DFT results

Q: What does r²SCAN give for a phosphorus–hydrogen defect pair (P_In–H_i) in InP (charge +1, C3v symmetry, local vibrational mode: the 4th highest of 9 found about its light atoms) (remark: further local modes may be missing)?
A: The ω_harm is 372 cm⁻¹.

Q: What does HISS give for a Ga vacancy with added H near the interface of Al2SiO5 on GaN(0001) (in the GaN, 3.5 Å away from interface 1 with Al2SiO5, gallium face (0001)) (remark: one site in one model; a metastable level in HSE06; the defect moves or rebonds away from this site; includes a wider rearrangement of the stack; a broken-symmetry spin state; the same calculation in HSE06 missed its lab check)?
A: The trap energy ET − EV for the +2/+1 transition, with respect to the GaN valence band is 2.80 eV.

Task: estimate the rev-vdW-DF2 result for bond cleavage in adsorbed AlH2(N(CH3)3) yielding the adsorbates AlH2 and N(CH3)3 on aluminum-terminated Ni2Al3(10-11) (remark: this method missed its lab check; only an estimate, as no saddle converged).
Answer: intrinsic activation energy of the surface step, from the adsorbed reactant 0.73 eV

Task: estimate the r²SCAN result for an In atom (bonded to 5 O; 2.57 Å from the defect) at interstitial H (charge -1; as a hydroxyl; nearest metals In at 2.6 Å, In at 2.6 Å, In at 3.0 Å, In at 3.0 Å and Ga at 3.2 Å) in a-InGaO (In:Ga = 3:1) (remark: such values missed their lab check, which had only other elements; a learned potential made the glass; it may ionize in a larger cell; metals trap two of the electrons, and in HSE06 such forms are almost never as stable as charge +1; includes a lasting rearrangement of the glass).
Answer: ¹¹⁵In quadrupolar coupling constant C_Q -210 MHz and asymmetry ηQ of the quadrupole coupling tensor 0.50